DFT results

When H at a vacancy trap on the N sublattice of V2N (space group #162) (most favorable of the nonequivalent N sites, H in 6-fold V coordination, counting the cost of creating the vacancy, chemical potentials of H from gaseous H2 and of N from its elemental phase) is calculated with PBEsol on rescaled r2SCAN geometries (remark: not checked against measurements), the solution energy E_sol excluding zero-point energy is 2.90 eV and the zero-point-corrected dissolution energy (zero-point term from r²SCAN) is 2.95 eV.

When the reaction [C4H7O]* + Ru(tmm)(CO)3 → [C4H7O]Ru(tmm)(CO)2* + CO (Ru(tmm)(CO)3 = tricarbonyl(trimethylenemethane)ruthenium) at a full inhibitor layer of butanal (bound by butanal → C4H7O* + H*; 3.8 per nm²), less one molecule per cell, on bare C54-TiSi2(001) (1.57 nm² cell, gas at 10 Pa) is calculated with transition-state theory on optB88-vdW//r2SCAN+rVV10 (remark: not checked against measurements; a spectator ligand has slipped on or left its metal; the slab has a lower form; with estimated vibrations), the Arrhenius activation energy E_a with the adsorbed state as initial state, T = 250 °C is 1.75 eV, the common logarithm of the forward reaction rate coefficient (per second, from the adsorbed state) at 250 °C is -5.4, the log10(k_rev/s⁻¹) at 250 °C is 12.2, the activation energy from the local Arrhenius slope for gaseous product desorption at 250 °C is 0.33 eV, the log10[k_des(product) (s⁻¹)] at 250 °C is 12.4 and the log10 of the reactive uptake coefficient at 250 °C is -14.8.

When Sb_3 on TiN(111) whose next N layer is fully replaced by NH (before reaction with the surface) is calculated with RPBE (remark: the same calculation in r2SCAN+rVV10 missed its lab check; an idealized termination), the energy of the heaped or upright form less the flat-lying form is 0.05 eV.

When the gas-phase electron–SiBrI2 collision process yielding the SiI2⁺ fragment ion, a neutral Br atom and 2 free electrons is calculated with PBE0-D3(BJ)//ωB97X-D3(BJ) (remark: not checked against measurements), the thermochemical threshold at 0 K is 11.02 eV.

When a pair of neutral Al and Pb atoms in vacuum (lowest-energy state found, zero impact parameter, as a function of c.m. collision energy) is calculated with scalar-relativistic Hartree-Fock (remark: not checked against measurements), the distance of closest approach r_0 at E = 300 eV is 0.829 Å, the distance of closest approach r_0 at E = 1000 eV is 0.580 Å and the distance of closest approach r_0 at E = 3000 eV is 0.4023 Å.

When the reaction Si-Si + H2 → Si-H + H-Si of one molecule with one Si-Si bond in a-Si:H with 10 at.% H (H12Si108 model) (local geometry of one bond chosen for a low-lying saddle point: length 2.37 Å, target Si attached to 4 Si, departing Si attached to 4 Si at 84°, 121° and 131° relative to the bond) is calculated with rev-vdW-DF2 on r2SCAN+rVV10 geometries (remark: barely checked against measurements; a learned potential made the glass; other bonds change too; probably about 0.2 eV too low, to judge by coupled cluster on molecules; the highest of 2 saddles; a higher saddle may lie on the way), the activation energy relative to the molecule's lowest-energy state next to the bond is 0.86 eV.

We ran r2SCAN with semicore states on an O atom (bonded to 1 In and 3 Zn at 1.94 to 2.20 Å) in a-In-Zn-O (cation ratio In:Zn = 1:3) (sample 2, generated by quenching, no defect introduced) (remark: such values missed their lab check; a learned potential made the glass) and found that its ¹⁷O QCC (C_Q) is 1.59 MHz.

We ran rev-vdW-DF2 on H2O adsorbed on Ru(0001) precovered with 3.9 O per nm² (1.02 nm² cell) and found that its shortest interfacial O–Ru bond, adsorbate O to surface Ru is 2.25 Å and its length of the O–H bond in the adsorbed state is 0.98 Å.